According to PET-OMat-S (machine-learned potential), AuSnBi (Cm) (remark: doubtful) has a shear modulus (Hill average) of 9.61 GPa, a Young's modulus (Hill average) of 27.57 GPa, a Poisson's ratio (Hill average) of 0.435, a longitudinal speed of sound in a polycrystal of 2.829 km/s, a transverse speed of sound in a polycrystal of 0.960 km/s and an elastic Debye temperature of 107.2 K. According to PET-OMat-S (machine-learned potential), Co3Pd2Si5 (P4/mmm) has a shear modulus (Hill average) of 13.77 GPa, a Young's modulus (Hill average) of 40.18 GPa, an elastic constant C11 of 189.1 GPa, an elastic constant C12 of 160.6 GPa, an elastic constant C13 of 143.4 GPa and an elastic constant C33 of 185.2 GPa.